When the Co_{Ga} (q = 0) defect (site 1 of 3) in MnCo₃Ga₂ (P3̄m1) (36-site supercell, all Δμ = 0 relative to the elemental phases) is calculated with SOGGA (remark: doubtful: it includes the strain energy of another functional's geometry), the energy of formation is 1.73 eV.
We ran DFT-HSE06 on a neutral Cd vacancy in CaCdPH (P63mc) (32-atom cell, from the pure elements) (remark: doubtful: it includes the strain energy of another functional's geometry) and found that its energy of formation is 3.48 eV.
When the V_{Pd} (q = 0) defect in Ca₂Pd₃Ag (R3̄m) (24-site supercell, all Δμ = 0 relative to the elemental phases) is calculated with DFT-r2SCAN, the energy of formation is 1.91 eV.
When the V_{Sc} (q = 0) defect (next to 3 In, 10 Sc and 2 Te) in Sc₁₀In₃Te₃ (P6̄2m) (32-site supercell, all Δμ = 0 relative to the elemental phases) is calculated with DFT-r2SCAN, the energy of formation is 2.42 eV.